Calculated properties

Within r2SCAN on HSE06 geometries, La on Hf's site next to interstitial H in monoclinic HfO2 (P21/c) (charge +1, spin 1/2, about C1 symmetry, nucleus: Hf with 7 O at 2.00 to 2.32 Å, 2.1 Å from the atom with the most spin) (remark: the isotropic part lacks core polarization) is found to have a ¹⁷⁷Hf isotropic hyperfine parameter a_iso of -19.9 MHz and a ¹⁷⁷Hf anisotropic hyperfine parameter b (A∥ = a + 2b) of -1.11 MHz.